DFT results

## KLaPt2Sb2 in Pmm2, -0.5% biaxial strain in the (001) plane
GGA-PBE results
longest K bond length in the first coordination shell: 3.488 Å
strain along the (001) plane normal: 0.465 %

## Cs₂Pb₂ClBr₅ in Fmm2, -2.4% biaxial strain in the (010) plane, other dimensions held
PBE0@PBE results
theoretical minimum direct band gap: 2.854 eV

## Ca3GeAs in Pm-3m
GGA-PBEsol results
volume: 32.2 Å³ per atom

## Na₂Li₂SeTe in P4mm
PET-OMat-S (machine-learned potential) results
volume: 22.8 Å³ per atom

## Ca2Y2CAs2 in P-6m2, +1.5% shear strain between [0001] and [1-100]
GGA-PBEsol results
mean NN distance: 2.651 Å
shortest bond length from Ca to its first coordination sphere: 2.530 Å
longest Ca bond length in the first coordination shell: 2.530 Å

## Sn₂ZrTiO₆ in P4mm
LDA+U results
remark: doubtful: it relaxed to a cell whose proportions differ from the given one's by over 8%
volume: 13.0 Å³ per atom

## PbO, 2D sheet
rev-vdW-DF2 results
lowest Γ-point phonon frequency excluding acoustic modes (imaginary reported as negative): 50.60 cm-1

## NiAs-type CrSb, at 10 GPa
GGA-PBEsol results
DOS near EF (about ±0.2 eV): 0.594 states/eV per atom
spin polarization P close to the Fermi level: 19.70 %
maximum local spin moment: 2.279 μB
measured: CrSb (P63/mmc) at ambient pressure: ordered moment = 2.7 μB (for Cr, 298 K, neutron diffraction)